DFT results

Within r2SCAN, Mn on Hf's site in HfZrO4 (space group Cmmm) (remark: this charge state isn't settled) is found to have a net atomic charge of Mn from Bader analysis, defect charge state +3 of 2.14 e, a net atomic charge of Mn from Bader analysis, defect charge state 0 of 2.04 e, a net atomic charge of Mn from Bader analysis, defect charge state -1 of 1.87 e and a net atomic charge of Mn from Bader analysis, defect charge state -2 of 1.57 e.